Computed values

According to DFT (PBEsol), Nb6PtAg (Pm-3) has a formation energy of -0.14 eV/atom.